1. the aqueous cleavage of the Si-H bond of Si(GeH3)(OH)2-H (a cluster model of SiGe) by F⁻, 3 further explicit waters, etchant at 1 mol/L, an alternative to the lowest path found, associative path: LC-ωPBE-D3(BJ)/SMD//B3LYP-D4 (remark: this method missed its lab check) activation free energy at 25 °C (largest rise from the reactants or any earlier minimum) 85.7 kJ mol⁻¹
2. C-substituted perovskite SrTiO3 (1 C on Ti sites per 8 formula units), stress-free, space group P1, pseudocubic axes a ≤ b ≤ c, single domain at 0 K and fixed strain: DFT (PBEsol) (remark: the same calculation in r2SCAN+rVV10 missed its lab check; the cell is polar, so this may be a frozen ferroelectric's response; omits the quantum motion that keeps real SrTiO3 non-polar) large-signal permittivity along a over ±1 MV/cm 114, induced polarization P_ind (1 MV/cm, E ∥ a, stiffer sense) 8.59 μC/cm², energy storage density at 1 MV/cm along the a axis, in the stiffer sense 3.81 J/cm³, dielectric polarisation induced along a by a 1 MV cm⁻¹ field in the higher-permittivity sense 11.43 μC/cm², volumetric energy density on charging to 1 MV cm⁻¹ in the dielectrically softer sense along a 4.98 J/cm³
3. C in place of one Cu atom 3.5 Å below the Al-terminated θ-CuAl2(001) surface, C relaxes off the site: rev-vdW-DF2 C z-coordinate relative to the top atoms of the clean slab (positive towards vacuum) -4.33 angstrom, Δr(C) relative to the lattice site 2.12 angstrom, distance from the carbon atom to its nearest aluminum neighbor 1.94 angstrom, net charge on carbon (Bader partitioning) -2.54 e, greatest distance moved by a host atom 0.54 angstrom
4. amorphous Al2O3 with 7.2 OH per nm², reaction [C2H3O2]* + Ru(EtCp)2 → EtCp* + [C2H3O2]Ru(EtCp)* (Ru(EtCp)2 = bis(ethylcyclopentadienyl)ruthenium) at a full inhibitor layer of acetic acid (bound by AcOH + OH* → C2H3O2* + H2O; 5.4 per nm²), 1.11 nm² cell: ωB97M-V//r2SCAN+rVV10 (remark: not checked against measurements; crowded by its periodic images; from a constrained structure, not a true saddle; one patch of a glass that a learned potential made; the reference layer relaxed to a lower form; the slab has a lower form) activation barrier relative to the adsorbed state 5.28 eV
5. interstitial H in amorphous In2O3, mean over sites, Fermi level at the conduction band minimum, against ½H2: HSE06 hybrid DFT (remark: a learned potential made the glass; not checked against measurements) E_f (q = +1) -1.39 eV, formation energy in charge state -1 (hydride configurations only for charge -1) 1.52 eV
6. amorphous In-Ga mixed oxide with a molar In-to-Ga ratio of 3:1, O atom (bonded to 4 In; 3.23 Å from the defect) at an O vacancy holding one H (charge +1; as H on metal; the missing O was bonded to 3 In and 1 Ga; nearest metals In at 2.0 Å, In at 2.2 Å, In at 2.3 Å, Ga at 2.9 Å and In at 3.7 Å): r2SCAN meta-GGA (remark: such values missed their lab check; a learned potential made the glass; the sign means little, as η is near 1) ¹⁷O quadrupolar coupling constant C_Q -1.69 MHz, quadrupolar asymmetry parameter ηQ 0.99
7. amorphous In-Zn mixed oxide with a molar In-to-Zn ratio of 1:2, In atom (with a share of the trapped electrons; neighbours O at 2.07, 2.18 and 2.22 Å; nearest metal In at 2.84 Å; 1.69 Å from the defect) at an O vacancy (charge 0; the missing O was bonded to 4 In; nearest metals In at 1.7 Å, In at 1.8 Å, In at 2.5 Å, Zn at 2.9 Å and In at 2.9 Å): HSE06 ΔSCF on r2SCAN geometries (remark: not checked against measurements; a learned potential made the glass; includes a lasting rearrangement of the glass) In 3d core-level shift (CLS) from the mean In binding energy in the pristine film -0.16 eV
8. SrRh2As2 (strontium rhodium arsenide) in I4/mmm, r2SCAN-relaxed structure: DFT (PBEsol) average Fermi velocity 5.10 ×10⁵ m/s